First-principles data

Crystal  Case  Functional  Remark  ¹⁷O QCC (C_Q) [MHz]
amorphous InGaZnO4 of low density (5.24 g/cm³)  O atom (bonded to 1 In, 1 Ga and 1 Zn; 3.54 Å from the defect) at interstitial H (charge +1; as a hydroxyl; nearest metals Zn at 2.5 Å, Zn at 2.6 Å, Zn at 2.6 Å, In at 2.7 Å and In at 3.2 Å)  LAK on r2SCAN geometries  such values missed their lab check; a learned potential made the glass; includes a lasting rearrangement of the glass  3.79